Task: estimate the HSE result for monoclinic Mg$_{5}$ZnS$_{2}$Te$_{4}$ (space group Cm, no. 8).
Answer: mean separation ⟨d⟩ between zinc and its 4 closest neighbors 2.560 Å and mean separation ⟨d⟩ between magnesium and its 4 closest neighbors 2.689 Å

Q: What does GGA-PBEsol give for hexagonal BaZnSi (space group P-6m2, no. 187) (remark: doubtful)?
A: The electron-phonon resistivity at 300 K is 122.5 μΩ cm.

Task: estimate the HSE result for Rb3MoO3F3 (space group R3).
Answer: theoretical E$_{gap}$ 5.57 eV

Task: estimate the PET-OMat-S (machine-learned potential) result for MgCd2Te3 (space group Cc) (remark: without LO-TO splitting).
Answer: highest optical phonon frequency at Γ 243 cm-1

Q: What does DFT-LDA give for cubic Cs$_{2}$VMnF$_{6}$ (space group Fm-3m, no. 225) (remark: doubtful: it includes the strain energy of another functional's geometry)?
A: The ΔH$_{f}$ is -2.74 eV/atom.

Task: estimate the r²SCAN result for Tl2HgSiSe4 (space group I-42m) (-1.5% biaxial strain in the (100) plane).
Answer: E$_{strain}$ 2.394 meV/atom and average of the two in-plane principal stresses (tension taken as positive) -0.936 GPa

Q: What does GGA-PBEsol give for monoclinic AgAlSeTe (space group Cc, no. 9)?
A: The directionally averaged hole effective mass (harmonic mean) is 0.250 m_e, the isotropic shear modulus μ (Hill approximation) is 17.98 GPa, the isotropic Young's modulus in the Voigt–Reuss–Hill (VRH) scheme is 48.67 GPa, the highest Gamma-point phonon wavenumber of the calculated cell is 344.5 cm-1, the isotropic Poisson ratio (VRH) is 0.353 and the polycrystalline longitudinal sound velocity is 3.872 km/s.

Q: What does optB88-vdW give for D022 VNi$_{3}$ (sheared by +3.38% between the [100] and [001] axes)?
A: The mean density of states in a window of roughly ±0.2 eV centred on E$_{F}$ is 0.685 states/eV per atom, the avg. Fermi velocity v$_{F}$ is 2.692 10⁵ m/s, the E$_{strain}$ is 4.926 meV/atom and the shearing stress (τ) is 4.535 GPa.

Q: What does HSE give for orthorhombic InGa$_{3}$Al$_{2}$As$_{6}$ (space group Pmm2, no. 25) (cell parameters taken from InGa$_{3}$Al$_{2}$P$_{6}$)?
A: The theoretical smallest direct gap is 1.674 eV.

Q: What does r²SCAN give for InGa2B2P5 (space group R3m)?
A: The unit-cell parameter a is 3.657 Å, the c-axis length is 45.92 Å, the crystal density is 4.034 g/cm^3 and the mean nearest-neighbour (NN) spacing is 2.151 Å.

Task: estimate the r²SCAN result for triclinic Cu$_{2}$CdGeSe$_{2}$S$_{2}$ (space group P1, no. 1).
Answer: volume per atom 21.4 Å³/atom

Q: What does optB88-vdW give for GaAl2Bi3 (space group Imm2)?
A: The ΔH$_{f}$ is -0.03 eV/atom.